First-principles data

| compound | symmetry | case | theory | result |
|---|---|---|---|---|
| C22H4O2F8 | P-1 | (001) surface | r2SCAN+rVV10 | IP 6.4 eV |
| CaLaMgSbO6 | P2_1, #4 | no spin | r²SCAN | E_form -2.9 eV/atom |
| Cu2Mn3O8 | C2/m, #12 | - | r²SCAN | computed bandgap energy 0.8 eV |
| VO | Pmmn, #59 | transition: Néel | HSE06 fit to orders, Monte Carlo | T_N from exchange constants fitted to HSE06 energies of spin configurations 728 K |
| SrPd2Bi2 | P2_1/m, #11 | - | r²SCAN | total magnetic moment per atom 0.0 Bohr magnetons per atom |
| ferberite (FeWO4) | P2/c, #13 | - | r2SCAN+U+rVV10 | total magnetic moment per atom 0.0 Bohr magnetons per atom |
| MnFeGa2 | P4/mmm | (101) surface | r²SCAN | γ_surf 1.4 J m⁻² |
| LiSrSb | Pnma, #62 | - | r²SCAN | energy cost of separating out antimony as the elemental solid 3.40 eV per Sb atom |
| Ag2SnTeSe2 | Cmc2_1, #36 | - | r2SCAN+rVV10 | mass density 5.87 g/cm3; E_hull (compound itself excluded from the hull) 59 meV/atom; cohesive energy Ec 3.13 eV/atom |
| CdBe2Se3 | Fdd2, #43 | - | HSE | computed lowest direct bandgap 3.39 eV |
| Hf2NbAl | Cmcm, #63 | (0 4 1) slab | r²SCAN | γ_surf 2.1 J m⁻² |
| Bi2SeS2 | Pnma | - | rev-vdW-DF2 | Debye-averaged speed of sound 1.69 km/s; fastest elastic wave speed in any crystal direction 3.42 km/s; speed of the slowest acoustic mode in its slowest direction 1.13 km/s; acoustic impedance Z (polycrystal) 19.2 MRayl; Cahill's glass limit of the phonon thermal conductivity at 300 K 0.36 W/(m K) |